DFT results

With WC, we obtain for As substituting for Bi in Mg2InBi in P4/mmm (1 in 8) an average DOS within approximately ±0.4 eV of the Fermi level of 0.381 states/eV per atom.
Calculations on Pt at the Co position (PtCo) in cobalt distannide (CoSn$_2$) in I4/mcm (substitution level 1/8) with HSE06 yield an average DOS within approximately ±0.4 eV of the Fermi level of 0.326 states/eV per atom.
With optB88-vdW, we obtain for Fe at the Ti position (FeTi) in L12 TiPt$_3$ in Pm$\bar{3}$m (substitution level 1/8) (remark: doubtful) an average DOS within approximately ±0.4 eV of the Fermi level of 0.659 states/eV per atom.
Calculations on Mn10FeOs in P1 with PBEsol yield an average DOS within approximately ±0.4 eV of the Fermi level of 1.292 states/eV per atom, a G$_H$ of 157.3 GPa, an E$_{VRH}$ of 405.6 GPa, a max. Γ phonon freq. (computed cell) of 326.0 1/cm, an energy relative to the composition-weighted average of Mn$_5$Fe and Mn$_5$Os in their Cm forms of -5.231 meV per atom and a Voigt-Reuss-Hill Poisson ratio ν$_{VRH}$ of 0.289.
Calculations on Ga substituting for Al in WFe4Al in F-43m (1 in 4) with r2SCAN yield an average DOS within approximately ±0.4 eV of the Fermi level of 0.597 states/eV per atom, an electron spin polarization in an energy window around E$_F$ of 21.11 %, a total spin moment per cell of 33.88 μB and a highest spin moment of any atom of 2.401 μB.
With r2SCAN+rVV10, we obtain for Cu at the Ni position (CuNi) in HfNi$_2$Si$_2$ in I4/mmm (25% Cu doping) an average DOS within approximately ±0.4 eV of the Fermi level of 0.412 states/eV per atom.
With OFR2, we obtain for a neutral Al vacancy (9-fold site) in Sc3NiAl5 in P31m (27-atom cell) an average DOS within approximately ±0.4 eV of the Fermi level of 0.449 states/eV per atom.
With PBEsol, we obtain for Ba$_4$Mg$_3$Ag in P4/mmm an average DOS within approximately ±0.4 eV of the Fermi level of 0.951 states/eV per atom.
Calculations on O at the N position (ON) (site 3 of 6) in Ta$_5$W$_2$CN$_6$ in P3m1 (4.17% O doping) with r2SCAN yield an average DOS within approximately ±0.4 eV of the Fermi level of 0.286 states/eV per atom.
Calculations on Cd at the Mg position (CdMg) in MgAu$_5$Ag$_2$ in C2/m (substitution level 1/4) with vdW-DF yield an average DOS within approximately ±0.4 eV of the Fermi level of 0.269 states/eV per atom.
Calculations on Li at the Ag position (LiAg) in Ba$_2$AgZn$_4$Al$_3$ in P$\bar{4}$m2 (substitution level 1/4) with PBEsol yield an average DOS within approximately ±0.4 eV of the Fermi level of 0.529 states/eV per atom.
Calculations on YbCuBi in Cmc2$_1$ with AM05 yield an average DOS within approximately ±0.4 eV of the Fermi level of 0.103 states/eV per atom.
With PBEsol, we obtain for Ag at the Ir position (AgIr) in TiIrAu in C2/m (substitution level 1/12) an average DOS within approximately ±0.4 eV of the Fermi level of 0.592 states/eV per atom.
With SG4, we obtain for a neutral Ti-on-Mo antisite defect (TiMo) (site 2 of 3) in TiMo$_7$ in R$\bar{3}$m (32-atom supercell) an average DOS within approximately ±0.4 eV of the Fermi level of 0.599 states/eV per atom.
Calculations on Ni at the Ru position (Ni$_{Ru}$) in V$_3$Mo$_2$Ru in P4/mmm (substitution level 1/4) with HISS yield an average DOS within approximately ±0.4 eV of the Fermi level of 0.507 states/eV per atom.
With PBEsol, we obtain for La at the Ba position (LaBa) in Ba$_2$Ag$_3$GaAl$_4$ in C222 (substitution level 1/6) an average DOS within approximately ±0.4 eV of the Fermi level of 0.557 states/eV per atom.